Calculated properties

Q: What does HSE06-D3//r2SCAN+rVV10 give for CF2 adsorbed on hydroxylated monoclinic HfO2(-111), with 2.3 terminal OH and 2.3 bridging OH per nm² (coverage 0.76 per nm², reacted: split into CHF (with H from the surface, on O) and F (on Hf), 1 C-F bond opened) (remark: not checked against measurements; other products may be lower)?
A: The reactive adsorption energy E_ads vs. gas-phase adsorbate (more negative = stronger binding) is -2.81 eV.